Q: What does PBEsol give for Si: the Si(001) surface with 1 Cl and 2 F added, and 1 Si removed, structure 60e72d?
A: The total energy change from the initial state is -0.23 eV.

Task: estimate the r2SCAN result for InP: InP with 2 C and 2 O added, and 1 In and 1 P removed, in charge state −2, structure c88443.
Answer: total energy change from the initial state -0.54 eV

Q: What does PBEsol give for HfO2: polar orthorhombic HfO2 with 1 O, 1 Zr and 1 H added, and 1 Hf removed, in charge state −2, structure c8bafc?
A: The total energy change from the initial state is 0.28 eV.

Task: estimate the PBEsol result for SiO2: α-quartz with 1 F, 2 Ge and 2 O added, and 2 Si removed, in charge state −1, structure 92a6ec.
Answer: total energy change from the initial state -2.56 eV

Task: estimate the r2SCAN result for WS2: monolayer WS2 with 1 S and 3 H added, structure 7e7ae8.
Answer: total energy change from the initial state -2.39 eV

Q: What does PBEsol give for MoS2: monolayer MoS2 with 2 C and 1 O added, and 2 S removed, structure 3b6c63?
A: The total energy change from the initial state is -1.04 eV.

Task: estimate the r2SCAN result for MgO: MgO with 2 B, 1 C and 2 O added, and 2 Mg removed, structure 5e1156.
Answer: total energy change from the initial state 0.25 eV

Q: What does r2SCAN give for TiN: the TiN(001) surface with 1 O, 1 Si, 2 Ti and 2 H added, and 1 N removed, structure 05f081?
A: The total energy change from the initial state is 0.18 eV.

Q: What does PBEsol give for Ru: the Ru(0001) surface with 2 O and 1 H added, structure 756e19?
A: The total energy change from the initial state is -0.98 eV.

Q: What does PBEsol give for GaN: GaN with 1 C, 1 O and 1 H added, and 2 Ga and 1 N removed, structure 360b00?
A: The total energy change from the initial state is -14.96 eV.

Q: What does PBEsol give for SiC: 4H-SiC with 2 N and 1 Si added, structure 20e8f4?
A: The total energy change from the initial state is -4.43 eV.

Q: What does r2SCAN give for Al2O3: α-Al2O3 with 1 C, 1 N and 1 H added, and 1 Al removed, in charge state −1, structure 196b3b?
A: The total energy change from the initial state is -1.32 eV.

Task: estimate the r2SCAN result for Ge: germanium with 1 B and 1 N added, and 3 Ge removed, in charge state −1, structure c3bbf3.
Answer: total energy change from the initial state -0.25 eV

Q: What does PBEsol give for GaAs: GaAs with 2 N and 1 H added, and 2 As and 1 Ga removed, in charge state −2, structure 252f67?
A: The total energy change from the initial state is 0.48 eV.

Q: What does PBEsol give for defective AlN (Δn_C = +1, Δn_Al = −1, Δn_N = −2, q = +1, config. 012012)?
A: The total energy change from the initial state is -1.11 eV.

Q: What does r2SCAN give for MoTe2: monolayer MoTe2 with 3 Mo added, structure 42ba8f?
A: The total energy change from the initial state is -0.38 eV.